Computed values

| Formula | Symmetry | System | Theory | Average DOS within approximately ±0.2 eV of the Fermi level [states/eV per atom] | Average Fermi velocity [10⁵ m/s] | ΔE vs. the undeformed cell [meV per atom] | ⟨σ∥⟩ (tension positive) [GPa] |
|---|---|---|---|---|---|---|---|
| WRe | Cmmm, #65 | +1% (100) biaxial strain | PBEsol | 0.841 | 6.792 | 4.596 | 4.499 |